Computed values

Within r2SCAN+rVV10, Cs2Ba4Zn5Sn29 (R3) (temperature: 300) is found to have a lattice thermal conductivity in its best direction at 300 K by the Boltzmann equation in r2SCAN of 0.56 W/(m K), a mean lattice thermal conductivity with one isotope of each element at 300 K by the Boltzmann equation in r2SCAN of 0.55 W/(m K), a share of the heat-carrying phonons' scattering that is by four-phonon collisions at 300 K by the Boltzmann equation in r2SCAN of 19.0 %, a free path beyond which half of the heat is carried at 300 K by the Boltzmann equation in r2SCAN of 13.2 nm, a lattice thermal conductivity along a at 300 K by the Boltzmann equation in r2SCAN of 0.56 W/(m K) and a lattice thermal conductivity along b at 300 K by the Boltzmann equation in r2SCAN of 0.56 W/(m K).
La2SiP2S2 (Imma) was studied in DFT-r2SCAN, where its volume equals 25.7 Å³ per atom.